At the VASP (PBEsol with hybrid band edges) level, CuI doped with lithium (10^15.1 cm⁻³) and cadmium (10^15 cm⁻³) at a growth temperature of 350 °C and an anion share of 0.75 shows a log₁₀ of the free-hole density n_h in cm⁻³ of 19.14, an acceptor level E_A of 0.150 eV, a base-10 logarithm of the equilibrium solubility in cm⁻³ of 21.44 and a supersaturation Δμ of -0.632 eV.